Ga<sub>8</sub>TeSe<sub>4</sub>S<sub>3</sub> (space group P3m1), under 1 GPa by HSE06+D3 -> atomic volume 23.6 Å³/atom
LaCoNiGa<sub>5</sub> (space group C2) by HSE06 -> electronic density of states near the Fermi level (within about 0.4 eV) 0.299 states/eV per atom
Be<sub>2</sub>Zn<sub>2</sub>STe<sub>3</sub> (space group Pmm2), under 0.5 GPa by B1WC -> calculated minimum direct band gap 2.363 eV, median optical transition energy 5.957 eV
Ge<sub>2</sub>Bi<sub>2</sub>Se<sub>5</sub>, ultrathin sheet, biaxially strained in plane by +1% by mTASK (remark: doubtful: the cell may not be fully relaxed) -> conduction band minimum below the vacuum level 4.28 eV
TiPdGeSi (space group Pmn21) by optPBE-vdW -> atomic volume 15.7 Å³/atom
Ba<sub>4</sub>Ta<sub>2</sub>O<sub>9</sub> (space group P6<sub>3</sub>/m), uniaxially strained by +1.2% along [1-100] by r²SCAN -> calculated energy gap 4.54 eV
defect chalcopyrite MnGa<sub>2</sub>Se<sub>4</sub>, uniaxially strained by +0.5% along [001] by r²SCAN -> total magnetic moment per atom 0.71 μB per atom
TiPd<sub>2</sub>NiGe<sub>2</sub> (space group P-4m2) by PET-OMat-S (machine-learned potential) -> wavenumber of the lowest-lying optical phonon at the Brillouin zone centre (negative if imaginary) 31.59 cm-1
Cs2NaYbCl6 (space group Fm-3m) by DSH (remark: 4f levels left out) -> calculated minimum direct band gap 8.720 eV
Na2NiH4 (space group I4/mmm) by LDA -> atomic volume 9.1 Å³/atom
NaRhBr<sub>6</sub> (space group R-3) by PBEsol -> E<sub>form</sub> -0.66 eV/atom
PtZn<sub>7</sub>Ni (space group Fmm2) by WC -> electronic density of states near the Fermi level (within about 0.2 eV) 0.313 states/eV per atom
Ca<sub>3</sub>Sc<sub>3</sub>Si<sub>2</sub>TaO<sub>14</sub> (space group P321) by HSE06 -> atomic volume 13.1 Å³/atom
BNH<sub>5</sub>Br (space group Cmc2<sub>1</sub>) by HSE06+D3 -> a 6.831 angstrom, unit-cell edge length b 6.177 angstrom, c 8.345 angstrom, density ρ 2.071 g/cc, average distance from each atom to its closest neighbor 1.220 angstrom
CaHgPH (space group R-3m) by AM05 -> hole effective mass (harmonic mean over directions) 0.242 m0
Sn<sub>3</sub>Ge<sub>7</sub>Si<sub>2</sub> (space group Cm), -2% (010) biaxial strain by LDA -> electronic density of states near the Fermi level (within about 0.4 eV) 0.120 states/eV per atom